Simulation summary

MS1 gives hexagonal NbNiB [#189] (remark: doubtful: the average over energy may be far from the value at the Fermi level itself, and can even change the other way) a density of states within about 0.2 eV of the Fermi level of 0.374 states/eV per atom.